Formula & Case & Theory & Remark & Result \\
\hline
the reaction Ru(PhEt)(chd)* → Ru(chd)* + PhEt* on Ru(0001) precovered with 7.5 CO per nm² & 1.59 nm² cell, PhEt: ethylbenzene, chd: 1,3-cyclohexadiene & harmonic transition-state theory on optB88-vdW//rev-vdW-DF2 & the same calculation in rev-vdW-DF2 missed its lab check on clean surfaces' barriers; DFT didn't follow the whole path; the saddle is mainly another motion than the bond's breaking; may be too fast, as any rise to the separated fragments isn't counted & log10 k_fwd (s⁻¹) at 200 °C -0.3; log10 k_fwd (s⁻¹) at 300 °C 1.9; log10 k_fwd (s⁻¹) at 400 °C 3.5 \\
H loss from adsorbed (CH3)3CNH2 to give CH3C(CH2)(CH3)NH2* and H* on Rh(111) after preadsorption of 1.9 C5H5 per nm² & 1.57 nm² cell & harmonic transition-state theory on optB88-vdW//rev-vdW-DF2 & the same calculation in rev-vdW-DF2 missed its lab check on clean surfaces' barriers; may be too fast, as any rise to the separated fragments isn't counted & log10 k_fwd (s⁻¹) at 200 °C 4.1; log10 k_fwd (s⁻¹) at 300 °C 5.5; log10 k_fwd (s⁻¹) at 400 °C 6.5 \\
the reaction C6H6* → cyclo[CCHCHCHCHCH]* + H* on Ir(100) & - & harmonic transition-state theory on optB88-vdW//rev-vdW-DF2 & the same calculation in rev-vdW-DF2 missed its lab check on barriers & log10 k_fwd (s⁻¹) at 200 °C -1.0; log10 k_fwd (s⁻¹) at 300 °C 1.4; log10 k_fwd (s⁻¹) at 400 °C 3.1; lg(k_rev/s⁻¹) at 300 °C, site-normalised, unit coverages 6.7; log10 of the reactive sticking coefficient at 300 °C 0.0 \\